{"formula": "Ti3Cu", "sg": "Pm-3m", "xc": "DFT (r2SCAN)", "net magnetic moment μ [μB/atom]": 0.35}